According to r²SCAN + transition-state theory with r²SCAN vibrations, titanium disilicide in Fddd (0.2 at.% excess Ti, axis setting a < b < c) (remark: this method missed its lab check on diffusion in compounds; leaves out a mechanism that could be faster; a lower path may exist) has an Ea of the formula-unit net-transport diffusivity (not tracer) at 300 °C, ∥ a of 3.27 eV, a log10 Da of whole formula units (Da in cm²/s, net transport along a, not tracer) at 100 °C of -45.8, a log10 Da of whole formula units (Da in cm²/s, net transport along a, not tracer) at 300 °C of -30.4, a log10 Da of whole formula units (Da in cm²/s, net transport along a, not tracer) at 400 °C of -26.1, a pre-exponential factor of the net-transport (non-tracer) diffusion coefficient of whole formula units along the a axis of 0.02 cm²/s and an activation volume of the non-tracer, net-transport diffusivity of entire formula units in the [100] direction of 0.52 atomic volumes.
At the RPBE + transition-state theory with r²SCAN vibrations level, Al8Mo3 in C2/m (off-stoichiometric, +0.2 at.% Al, cell angle beta = 101 deg) (remark: the same calculation in r2SCAN missed its lab check on diffusion in compounds; a lower path may exist) shows an activation energy for net-transport (non-tracer) diffusion of whole formula units along the c axis at 300 °C of 4.29 eV, a log10 Dc of whole formula units (Dc in cm²/s, net transport along c, not tracer) at 100 °C of -58.0, a log10 Dc of whole formula units (Dc in cm²/s, net transport along c, not tracer) at 300 °C of -37.8 and a log10 Dc of whole formula units (Dc in cm²/s, net transport along c, not tracer) at 400 °C of -32.2.
According to RPBE + transition-state theory with r²SCAN vibrations, ditantalum silicide in I4/mcm (0.2 at% Ta above stoichiometry) (remark: the same calculation in r2SCAN missed its lab check on diffusion in compounds; a lower path may exist) has an activation energy for net-transport (non-tracer) diffusion of whole formula units along the c axis at 300 °C of 2.21 eV, a log10 Dc of whole formula units (Dc in cm²/s, net transport along c, not tracer) at 100 °C of -33.3, a log10 Dc of whole formula units (Dc in cm²/s, net transport along c, not tracer) at 300 °C of -22.9 and a log10 Dc of whole formula units (Dc in cm²/s, net transport along c, not tracer) at 400 °C of -20.0.
At the r²SCAN + transition-state theory with r²SCAN vibrations level, niobium trialuminide in I4/mmm (D0_22 structure, 0.2 at.% excess Al) (remark: this method missed its lab check on diffusion in compounds; leaves out a mechanism that could be faster; a lower path may exist) shows an activation energy for net-transport (non-tracer) diffusion of whole formula units along the c axis at 300 °C of 6.03 eV, a log10 Dc of whole formula units (Dc in cm²/s, net transport along c, not tracer) at 100 °C of -80.7, a log10 Dc of whole formula units (Dc in cm²/s, net transport along c, not tracer) at 300 °C of -52.3, a log10 Dc of whole formula units (Dc in cm²/s, net transport along c, not tracer) at 400 °C of -44.4, a D0,c(formula unit), net transport, not tracer of 6 cm²/s and an activation volume of the effective mass-transport diffusion coefficient of complete formula units, non-tracer, ∥ c of 1.35 atomic volumes.
According to RPBE + transition-state theory with r²SCAN vibrations, zirconium trialuminide in Pm-3m (0.2 at% Zr above stoichiometry) (remark: the same calculation in r2SCAN missed its lab check on diffusion in compounds; a lower path may exist) has an Ea(Df.u., 300 °C) for net transport of whole formula units, non-tracer of 1.30 eV, a common logarithm of the net-transport formula-unit diffusivity (not a tracer diffusivity) in cm²/s at 100 °C of -22.5, a common logarithm of the net-transport formula-unit diffusivity (not a tracer diffusivity) in cm²/s at 300 °C of -16.4 and a common logarithm of the net-transport formula-unit diffusivity (not a tracer diffusivity) in cm²/s at 400 °C of -14.7.
At the PBEsol + transition-state theory with r²SCAN vibrations level, Cu3Al in Pmmn (0.2 atomic percent excess aluminum, in the setting with a shorter than b) (remark: the same calculation in r2SCAN missed its lab check on diffusion in compounds; leaves out a mechanism that could be faster; a lower path may exist) shows a local Arrhenius slope −kB ∂ln D/∂(1/T) at 300 °C for net-transport, non-tracer D of whole formula units along b of 1.70 eV, a log10 Db of whole formula units (Db in cm²/s, net transport along b, not tracer) at 100 °C of -26.7, a log10 Db of whole formula units (Db in cm²/s, net transport along b, not tracer) at 300 °C of -18.6 and a log10 Db of whole formula units (Db in cm²/s, net transport along b, not tracer) at 400 °C of -16.4.
At the r²SCAN + transition-state theory with r²SCAN vibrations level, dihafnium silicide in I4/mcm (0.2 at% Hf above stoichiometry) (remark: this method missed its lab check on diffusion in compounds; a lower path may exist) shows an activation energy for net-transport (non-tracer) diffusion of whole formula units along the c axis at 300 °C of 2.57 eV, a log10 Dc of whole formula units (Dc in cm²/s, net transport along c, not tracer) at 100 °C of -37.9, a log10 Dc of whole formula units (Dc in cm²/s, net transport along c, not tracer) at 300 °C of -25.8, a log10 Dc of whole formula units (Dc in cm²/s, net transport along c, not tracer) at 400 °C of -22.4, a D0,c(formula unit), net transport, not tracer of 0.0007 cm²/s and an activation volume of the effective mass-transport diffusion coefficient of complete formula units, non-tracer, ∥ c of 0.32 atomic volumes.
At the PBEsol + transition-state theory with r²SCAN vibrations level, pentatitanium trisilicide in P63/mcm (0.2 at% Ti above stoichiometry) (remark: the same calculation in r2SCAN missed its lab check on diffusion in compounds; a lower path may exist) shows an activation energy for net-transport (non-tracer) diffusion of whole formula units along the c axis at 300 °C of 3.26 eV, a log10 Dc of whole formula units (Dc in cm²/s, net transport along c, not tracer) at 100 °C of -46.8, a log10 Dc of whole formula units (Dc in cm²/s, net transport along c, not tracer) at 300 °C of -31.6 and a log10 Dc of whole formula units (Dc in cm²/s, net transport along c, not tracer) at 400 °C of -27.3.
At the RPBE + transition-state theory with r²SCAN vibrations level, Al2Y in Fd-3m (stoichiometric crystal) (remark: the same calculation in r2SCAN missed its lab check on diffusion in compounds; a lower path may exist) shows an Ea(Df.u., 300 °C) for net transport of whole formula units, non-tracer of 2.26 eV, a common logarithm of the net-transport formula-unit diffusivity (not a tracer diffusivity) in cm²/s at 100 °C of -32.1, a common logarithm of the net-transport formula-unit diffusivity (not a tracer diffusivity) in cm²/s at 300 °C of -21.3 and a common logarithm of the net-transport formula-unit diffusivity (not a tracer diffusivity) in cm²/s at 400 °C of -18.3.
At the PBEsol + transition-state theory with r²SCAN vibrations level, lutetium monosilicide in Cmcm (0.2 at% Lu above stoichiometry) (remark: the same calculation in r2SCAN missed its lab check on diffusion in compounds; a lower path may exist) shows an Ea of the formula-unit net-transport diffusivity (not tracer) at 300 °C, ∥ a of 4.71 eV, a log10 Da of whole formula units (Da in cm²/s, net transport along a, not tracer) at 100 °C of -64.8, a log10 Da of whole formula units (Da in cm²/s, net transport along a, not tracer) at 300 °C of -42.7 and a log10 Da of whole formula units (Da in cm²/s, net transport along a, not tracer) at 400 °C of -36.5.
At the r²SCAN + transition-state theory with r²SCAN vibrations level, iridium monosilicide in Pnma (0.2 at% Si above stoichiometry) (remark: this method missed its lab check on diffusion in compounds; the perfect crystal would probably distort at 0 K; a lower path may exist; the crystal distorts easily, so it may depend on the cell; may not be converged with the cell's size) shows an Ea of the formula-unit net-transport diffusivity (not tracer) at 300 °C, ∥ a of 3.16 eV, a log10 Da of whole formula units (Da in cm²/s, net transport along a, not tracer) at 100 °C of -45.8, a log10 Da of whole formula units (Da in cm²/s, net transport along a, not tracer) at 300 °C of -30.9, a log10 Da of whole formula units (Da in cm²/s, net transport along a, not tracer) at 400 °C of -26.7, a pre-exponential factor of the net-transport (non-tracer) diffusion coefficient of whole formula units along the a axis of 0.0008 cm²/s and an activation volume of the non-tracer, net-transport diffusivity of entire formula units in the [100] direction of 0.74 atomic volumes.
At the PBEsol + transition-state theory with r²SCAN vibrations level, calcium disilicide in R-3m (0.2 at% Ca above stoichiometry) (remark: the same calculation in r2SCAN missed its lab check on diffusion in compounds; a lower path may exist) shows an Ea(Df.u., ⊥ c, 300 °C) for net transport of whole formula units, non-tracer of 2.44 eV, a log10[Df.u. (cm² s⁻¹)] for net mass transport, not tracer diffusion, at 100 °C, ⊥ c of -35.0, a log10[Df.u. (cm² s⁻¹)] for net mass transport, not tracer diffusion, at 300 °C, ⊥ c of -23.6 and a log10[Df.u. (cm² s⁻¹)] for net mass transport, not tracer diffusion, at 400 °C, ⊥ c of -20.4.
According to RPBE + transition-state theory with r²SCAN vibrations, Pt2Al3 in P-3m1 (stoichiometric crystal) (remark: the same calculation in r2SCAN missed its lab check on diffusion in compounds; a lower path may exist) has an activation energy for net-transport (non-tracer) diffusion of whole formula units along the c axis at 300 °C of 4.16 eV, a log10 Dc of whole formula units (Dc in cm²/s, net transport along c, not tracer) at 100 °C of -55.3, a log10 Dc of whole formula units (Dc in cm²/s, net transport along c, not tracer) at 300 °C of -35.7 and a log10 Dc of whole formula units (Dc in cm²/s, net transport along c, not tracer) at 400 °C of -30.2.
According to PBEsol + transition-state theory with r²SCAN vibrations, CuAl in C2/m (at stoichiometry, unit cell with monoclinic angle β = 125°) (remark: the same calculation in r2SCAN missed its lab check on diffusion in compounds; leaves out a mechanism that could be faster; a lower path may exist) has an Ea of the formula-unit net-transport diffusivity (not tracer) at 300 °C, ∥ a of 1.92 eV, a log10 Da of whole formula units (Da in cm²/s, net transport along a, not tracer) at 100 °C of -26.3, a log10 Da of whole formula units (Da in cm²/s, net transport along a, not tracer) at 300 °C of -17.3 and a log10 Da of whole formula units (Da in cm²/s, net transport along a, not tracer) at 400 °C of -14.7.
At the PBEsol + transition-state theory with r²SCAN vibrations level, Ni5Al3 in Cmmm (0.2 atomic percent excess nickel, in the setting with a shorter than b) (remark: the same calculation in r2SCAN missed its lab check on diffusion in compounds; a lower path may exist; a lower form of the defect may exist) shows an Ea of the formula-unit net-transport diffusivity (not tracer) at 300 °C, ∥ a of 3.41 eV, a log10 Da of whole formula units (Da in cm²/s, net transport along a, not tracer) at 100 °C of -47.8, a log10 Da of whole formula units (Da in cm²/s, net transport along a, not tracer) at 300 °C of -31.9 and a log10 Da of whole formula units (Da in cm²/s, net transport along a, not tracer) at 400 °C of -27.4.
At the r²SCAN + transition-state theory with r²SCAN vibrations level, yttrium monosilicide in Cmcm (0.2 at% Y above stoichiometry) (remark: this method missed its lab check on diffusion in compounds; a lower path may exist) shows an activation energy for net-transport (non-tracer) diffusion of whole formula units along the c axis at 300 °C of 2.48 eV, a log10 Dc of whole formula units (Dc in cm²/s, net transport along c, not tracer) at 100 °C of -36.6, a log10 Dc of whole formula units (Dc in cm²/s, net transport along c, not tracer) at 300 °C of -24.9, a log10 Dc of whole formula units (Dc in cm²/s, net transport along c, not tracer) at 400 °C of -21.6, a D0,c(formula unit), net transport, not tracer of 0.0009 cm²/s and an activation volume of the effective mass-transport diffusion coefficient of complete formula units, non-tracer, ∥ c of 0.32 atomic volumes.
According to RPBE + transition-state theory with r²SCAN vibrations, calcium monosilicide in Cmcm (stoichiometric compound) (remark: the same calculation in r2SCAN missed its lab check on diffusion in compounds; a lower path may exist) has an activation energy for net-transport (non-tracer) diffusion of whole formula units along the c axis at 300 °C of 2.37 eV, a log10 Dc of whole formula units (Dc in cm²/s, net transport along c, not tracer) at 100 °C of -32.5, a log10 Dc of whole formula units (Dc in cm²/s, net transport along c, not tracer) at 300 °C of -21.4 and a log10 Dc of whole formula units (Dc in cm²/s, net transport along c, not tracer) at 400 °C of -18.3.
According to r²SCAN + transition-state theory with r²SCAN vibrations, vanadium trialuminide in I4/mmm (D0_22 structure, 0.2 at.% excess V) (remark: this method missed its lab check on diffusion in compounds; uses lower magnetic states in which it wasn't relaxed; a lower path may exist) has an Ea(Df.u., ⊥ c, 300 °C) for net transport of whole formula units, non-tracer of 2.51 eV, a log10[Df.u. (cm² s⁻¹)] for net mass transport, not tracer diffusion, at 100 °C, ⊥ c of -37.3, a log10[Df.u. (cm² s⁻¹)] for net mass transport, not tracer diffusion, at 300 °C, ⊥ c of -25.5, a log10[Df.u. (cm² s⁻¹)] for net mass transport, not tracer diffusion, at 400 °C, ⊥ c of -22.2, a D0,⟂c(formula unit), net transport, not tracer of 0.0004 cm²/s and a diffusional activation volume, net transport of stoichiometric formula units rather than tracer, in-plane (basal) of 0.90 atomic volumes.
At the PBEsol + transition-state theory with r²SCAN vibrations level, scandium trialuminide in Pm-3m (stoichiometric compound) (remark: the same calculation in r2SCAN missed its lab check on diffusion in compounds; a lower path may exist) shows an Ea(Df.u., 300 °C) for net transport of whole formula units, non-tracer of 3.97 eV, a common logarithm of the net-transport formula-unit diffusivity (not a tracer diffusivity) in cm²/s at 100 °C of -52.4, a common logarithm of the net-transport formula-unit diffusivity (not a tracer diffusivity) in cm²/s at 300 °C of -33.7 and a common logarithm of the net-transport formula-unit diffusivity (not a tracer diffusivity) in cm²/s at 400 °C of -28.5.
At the PBEsol + transition-state theory with r²SCAN vibrations level, Mo3Al in Pm-3n (stoichiometric compound) (remark: the same calculation in r2SCAN missed its lab check on diffusion in compounds; a lower path may exist) shows an Ea(Df.u., 300 °C) for net transport of whole formula units, non-tracer of 7.21 eV, a common logarithm of the net-transport formula-unit diffusivity (not a tracer diffusivity) in cm²/s at 100 °C of -94.0, a common logarithm of the net-transport formula-unit diffusivity (not a tracer diffusivity) in cm²/s at 300 °C of -60.0 and a common logarithm of the net-transport formula-unit diffusivity (not a tracer diffusivity) in cm²/s at 400 °C of -50.6.
According to r²SCAN + transition-state theory with r²SCAN vibrations, nickel monosilicide in Pnma (0.2 at% Si above stoichiometry) (remark: this method missed its lab check on diffusion in compounds; a lower path may exist) has an activation energy for net-transport (non-tracer) diffusion of whole formula units along the c axis at 300 °C of 2.77 eV, a log10 Dc of whole formula units (Dc in cm²/s, net transport along c, not tracer) at 100 °C of -38.4, a log10 Dc of whole formula units (Dc in cm²/s, net transport along c, not tracer) at 300 °C of -25.4, a log10 Dc of whole formula units (Dc in cm²/s, net transport along c, not tracer) at 400 °C of -21.8, a D0,c(formula unit), net transport, not tracer of 0.09 cm²/s and an activation volume of the effective mass-transport diffusion coefficient of complete formula units, non-tracer, ∥ c of 0.40 atomic volumes.
According to RPBE + transition-state theory with r²SCAN vibrations, diplatinum silicide in I4/mmm (0.2 at% Si above stoichiometry) (remark: the same calculation in r2SCAN missed its lab check on diffusion in compounds; a lower path may exist) has an activation energy for net-transport (non-tracer) diffusion of whole formula units along the c axis at 300 °C of 1.79 eV, a log10 Dc of whole formula units (Dc in cm²/s, net transport along c, not tracer) at 100 °C of -26.9, a log10 Dc of whole formula units (Dc in cm²/s, net transport along c, not tracer) at 300 °C of -18.4 and a log10 Dc of whole formula units (Dc in cm²/s, net transport along c, not tracer) at 400 °C of -16.1.
According to PBEsol + transition-state theory with r²SCAN vibrations, AuAl in P21/m (off-stoichiometric, +0.2 at.% Au, cell angle beta = 92 deg) (remark: the same calculation in r2SCAN missed its lab check on diffusion in compounds; a lower path may exist) has a Arrhenius activation energy at 300 °C of the net-transport (not tracer) diffusivity of whole formula units (across (100)) of 1.36 eV, a log10 of the net-transport (not tracer) diffusivity of whole formula units in cm²/s at 100 °C (across (100)) of -22.5, a log10 of the net-transport (not tracer) diffusivity of whole formula units in cm²/s at 300 °C (across (100)) of -16.1 and a log10 of the net-transport (not tracer) diffusivity of whole formula units in cm²/s at 400 °C (across (100)) of -14.3.
According to PBEsol + transition-state theory with r²SCAN vibrations, Al3Y in P63/mmc (0.2 at.% excess Y) (remark: the same calculation in r2SCAN missed its lab check on diffusion in compounds; a lower path may exist) has an Ea(Df.u., ⊥ c, 300 °C) for net transport of whole formula units, non-tracer of 2.82 eV, a log10[Df.u. (cm² s⁻¹)] for net mass transport, not tracer diffusion, at 100 °C, ⊥ c of -39.3, a log10[Df.u. (cm² s⁻¹)] for net mass transport, not tracer diffusion, at 300 °C, ⊥ c of -26.0 and a log10[Df.u. (cm² s⁻¹)] for net mass transport, not tracer diffusion, at 400 °C, ⊥ c of -22.3.
At the PBEsol + transition-state theory with r²SCAN vibrations level, Pd2Al3 in P-3m1 (stoichiometric compound) (remark: the same calculation in r2SCAN missed its lab check on diffusion in compounds; a lower path may exist) shows an activation energy for net-transport (non-tracer) diffusion of whole formula units along the c axis at 300 °C of 3.35 eV, a log10 Dc of whole formula units (Dc in cm²/s, net transport along c, not tracer) at 100 °C of -44.7, a log10 Dc of whole formula units (Dc in cm²/s, net transport along c, not tracer) at 300 °C of -28.9 and a log10 Dc of whole formula units (Dc in cm²/s, net transport along c, not tracer) at 400 °C of -24.6.
According to RPBE + transition-state theory with r²SCAN vibrations, Al4Ca in I4/mmm (0.2 at.% excess Al) (remark: the same calculation in r2SCAN missed its lab check on diffusion in compounds; a lower path may exist) has an activation energy for net-transport (non-tracer) diffusion of whole formula units along the c axis at 300 °C of 4.90 eV, a log10 Dc of whole formula units (Dc in cm²/s, net transport along c, not tracer) at 100 °C of -59.6, a log10 Dc of whole formula units (Dc in cm²/s, net transport along c, not tracer) at 300 °C of -36.5 and a log10 Dc of whole formula units (Dc in cm²/s, net transport along c, not tracer) at 400 °C of -30.1.
At the RPBE + transition-state theory with r²SCAN vibrations level, dinickel silicide in Pnma (0.2 at% Si above stoichiometry) (remark: the same calculation in r2SCAN missed its lab check on diffusion in compounds; a lower path may exist) shows an activation energy for net-transport (non-tracer) diffusion of whole formula units along the c axis at 300 °C of 0.92 eV, a log10 Dc of whole formula units (Dc in cm²/s, net transport along c, not tracer) at 100 °C of -20.4, a log10 Dc of whole formula units (Dc in cm²/s, net transport along c, not tracer) at 300 °C of -15.4 and a log10 Dc of whole formula units (Dc in cm²/s, net transport along c, not tracer) at 400 °C of -14.3.
At the RPBE + transition-state theory with r²SCAN vibrations level, zirconium disilicide in Cmcm (0.2 at% Si above stoichiometry) (remark: the same calculation in r2SCAN missed its lab check on diffusion in compounds; a lower path may exist) shows a local Arrhenius slope −kB ∂ln D/∂(1/T) at 300 °C for net-transport, non-tracer D of whole formula units along b of 4.80 eV, a log10 Db of whole formula units (Db in cm²/s, net transport along b, not tracer) at 100 °C of -67.5, a log10 Db of whole formula units (Db in cm²/s, net transport along b, not tracer) at 300 °C of -44.9 and a log10 Db of whole formula units (Db in cm²/s, net transport along b, not tracer) at 400 °C of -38.6.
At the PBEsol + transition-state theory with r²SCAN vibrations level, ZrAl in Cmcm (0.2 at% Al above stoichiometry) (remark: the same calculation in r2SCAN missed its lab check on diffusion in compounds; a lower path may exist) shows a local Arrhenius slope −kB ∂ln D/∂(1/T) at 300 °C for net-transport, non-tracer D of whole formula units along b of 3.90 eV, a log10 Db of whole formula units (Db in cm²/s, net transport along b, not tracer) at 100 °C of -55.5, a log10 Db of whole formula units (Db in cm²/s, net transport along b, not tracer) at 300 °C of -37.3 and a log10 Db of whole formula units (Db in cm²/s, net transport along b, not tracer) at 400 °C of -32.2.
According to RPBE + transition-state theory with r²SCAN vibrations, Al5Mo in R-3c (0.2 at% Al above stoichiometry) (remark: the same calculation in r2SCAN missed its lab check on diffusion in compounds; a lower path may exist) has an activation energy for net-transport (non-tracer) diffusion of whole formula units along the c axis at 300 °C of 4.32 eV, a log10 Dc of whole formula units (Dc in cm²/s, net transport along c, not tracer) at 100 °C of -59.8, a log10 Dc of whole formula units (Dc in cm²/s, net transport along c, not tracer) at 300 °C of -39.5 and a log10 Dc of whole formula units (Dc in cm²/s, net transport along c, not tracer) at 400 °C of -33.8.
According to r²SCAN + transition-state theory with r²SCAN vibrations, platinum dialuminide in Fm-3m (stoichiometric compound) (remark: this method missed its lab check on diffusion in compounds; a lower path may exist) has an Ea(Df.u., 300 °C) for net transport of whole formula units, non-tracer of 3.08 eV, a common logarithm of the net-transport formula-unit diffusivity (not a tracer diffusivity) in cm²/s at 100 °C of -42.8, a common logarithm of the net-transport formula-unit diffusivity (not a tracer diffusivity) in cm²/s at 300 °C of -28.2, a common logarithm of the net-transport formula-unit diffusivity (not a tracer diffusivity) in cm²/s at 400 °C of -24.2, a D0(formula unit), net transport, not tracer of 0.07 cm²/s and an activation volume for net-transport (non-tracer) diffusion of whole formula units of -0.23 atomic volumes.
At the RPBE + transition-state theory with r²SCAN vibrations level, Ni3Si in Pm-3m (0.2 at.% excess Si) (remark: the same calculation in r2SCAN missed its lab check on diffusion in compounds; uses lower magnetic states in which it wasn't relaxed) shows an Ea(Df.u., 300 °C) for net transport of whole formula units, non-tracer of 1.98 eV, a common logarithm of the net-transport formula-unit diffusivity (not a tracer diffusivity) in cm²/s at 100 °C of -29.3, a common logarithm of the net-transport formula-unit diffusivity (not a tracer diffusivity) in cm²/s at 300 °C of -19.9 and a common logarithm of the net-transport formula-unit diffusivity (not a tracer diffusivity) in cm²/s at 400 °C of -17.3.